crystal  space group  system  functional  remark  result
W3O5Se4  Amm2  on the lattice of W3O5S4  rev-vdW-DF2  -  mean distance to the nearest neighbour 2.027 Å; mean distance from the Se site to its first shell of neighbours 2.400 Å
Zn5CdO6  P31m, No. 157  -  PBE+D4  doubtful: it includes the strain energy of another functional's geometry  energy of formation -1.42 eV per atom
ZnSn2CuO4  P4mm, No. 99  at 6 GPa  r²SCAN+rVV10  -  change in volume -9.223 %
MoWS4  -  isolated sheet  DFT-r2SCAN  -  ionization potential 6.04 eV
PbMg3F8  Pm-3m, No. 221  -  DFT-PBE  doubtful: the cell is unstable against strain in DFT  elastic constant C11 184.9 GPa; elastic constant C12 44.75 GPa; elastic constant C44 -37.11 GPa
Bi3Th5  P6_3/mcm, No. 193  -  SevenNet-l3i5 (machine-learned potential)  -  volume 31.4 Å³ per atom
SnGe3Si12  Cm, No. 8  +1.6% biaxial strain in the (100) plane  PET-MAD-S 1.6 (machine-learned potential)  -  energy relative to the unstrained cell 5.057 meV/atom; mean in-plane stress, positive in tension 2.349 GPa
Cd3S2Se  P3m1, No. 156  +2% uniaxial strain along [0001], other dimensions held  Stillinger-Weber (force field)  -  energy relative to the unstrained cell 3.785 meV/atom; uniaxial stress, positive in tension 2.278 GPa